Calculations on a 2D slab of InGaSe3 (space group C2/m) (2 layers) with rVV10 yield an E_vac − E_VBM of 5.97 eV.
With LDA, we obtain for the (100) surface of Ca2MgSe3 (space group Immm) (8.1 Å film) an E_vac − E_VBM of 4.79 eV.
Calculations on K2NaNbSe4(100) (space group I-42m) (8.0 Å film) with HSE06 (remark: doubtful: the cells may differ in a second way, such as a distortion that only some of them made, so their differences needn't come from the stated change) yield an E_vac − E_VBM of 6.30 eV.
Calculations on a 2D slab of Bi2Te3 with BLYP yield an E_vac − E_VBM of 4.99 eV.
Calculations on Cs2BaCd2Se4(010) (space group C2/m) (6.7 Å film) with HSE06 yield an E_vac − E_VBM of 3.82 eV.
With HSE06, we obtain for Be2Zn3Se5(11-20) (space group R3m) (7.7 Å film) an E_vac − E_VBM of 6.44 eV.
Calculations on InAl2As3(010) (space group Cc) (18.5 Å film) with optB86b-vdW yield an E_vac − E_VBM of 5.28 eV.
With r²SCAN, we obtain for the (010) surface of Ca5S4Se (space group C2/m) (8.0 Å film) an E_vac − E_VBM of 4.67 eV.
With HSE12, we obtain for the (010) surface of Rb2Se5 (space group C2/m) (8.5 Å film) an E_vac − E_VBM of 4.72 eV.
With MS0, we obtain for Na2Li2CaBi2(11-20) (space group R-3m) (12.3 Å film) an E_vac − E_VBM of 3.79 eV.
With HISS, we obtain for RbZnP(11-20) (space group P6_3/mmc) (8.1 Å film) an E_vac − E_VBM of 4.02 eV.
With r2SCAN+D4, we obtain for a neutral missing Te atom (site 4 of 4) in a sheet of Ga6Te4SeS (60-atom cell) (remark: doubtful) an E_vac − E_VBM of 5.60 eV.